rhombohedral ZIS (space group R3m)
functional: r2SCAN+rVV10
holes' distance to the next band at their edge: 0.00 eV
electrons' least distance to the next band, among the states near their edge: 1.41 eV
holes' least distance to the next band, among the states near their edge: 0.00 eV
mean mass of the heavier carrier: 0.81 mₑ
contrast between the electrons' and the holes' directions: 11.5